DFT results

Compound	Case	Functional	Remark	log10 of the relative uptake rate on W(110) versus Si$_3$N$_4$ at 250 °C	log10 of the relative uptake rate on W(110) versus Si$_3$N$_4$ at 400 °C	log10 of the relative uptake rate on W(110) versus Si$_3$N$_4$ at 550 °C
clean W(110) vs. a-Si$_3$N$_4$, σ(NH$_2$) = 4.3 nm⁻², σ(NH) = 4.3 nm⁻²	initial uptake of MoO2Cl2 after the inhibitor dichlorodimethylsilane (100 Pa; a full layer wherever it stays), precursor pressure at the surface 10 Pa	transition-state theory on rev-vdW-DF2//r2SCAN+rVV10 (no better than guessing on published processes)	this method missed its lab check on sticking probabilities; first steps on ideal surfaces, not a film's selectivity; one patch of a glass that a learned potential made; the slab has a lower form; this approach missed its lab check on selectivity; uptake on W(110) may be too high	12.2	10.8	9.8